Calculated properties

PBEsol run on HfPd₄Sb₄Ti₂ [Ama2] finished: cell volume per atom = 21.2 Å³ per atom